Simulation summary

## hydroxylated monoclinic ZrO2(-111), with 4.5 bridging OH per nm², surface Zr atom (bonded to 7 O; 2.0 Å below the surface's top heavy atom; one of 6 alike)
r2SCAN ΔSCF on r2SCAN+rVV10 geometries results
remark: its lab check passed, but had no case like this; its calibration, in a metal, may not carry over; less sure for a transition metal in a compound
core-level Zr 3d5/2 binding energy (from the vacuum level, calibrated to one measured line): 186.24 eV